DFT results

Task: estimate the DD-PBE0 on HSE06 geometries result for N on O's site next to interstitial H in monoclinic ZrO2 [P21/c] (charge +1, spin 1/2, on the O site with 3 Zr at a mean 2.09 Å, about C1 symmetry, nucleus: Zr with 6 O at 2.10 to 2.22 Å, 1 N at 2.22 Å and 1 H at 2.38 Å, 2.22 Å from the atom with the most spin) (remark: this charge is never the stable one; the isotropic part is numerically unsure by about 3 MHz; the isotropic part lacks core polarization).
Answer: ⁹¹Zr Fermi contact term A$_{iso}$ 4.26 MHz

Task: estimate the PBEsol on HSE06 geometries result for Al on Hf's site in HfZrO4 [Pc] (polar orthorhombic phase, Hf and Zr in alternate (001) planes, charge +1, spin 1, about C1 symmetry, nucleus: Zr with 7 O at 2.04 to 2.29 Å, 3.8 Å from the atom with the most spin) (remark: a lower, rearranged state exists; the isotropic part is numerically unsure by about 3 MHz; the isotropic part lacks core polarization).
Answer: ⁹¹Zr Fermi contact term A$_{iso}$ 3.20 MHz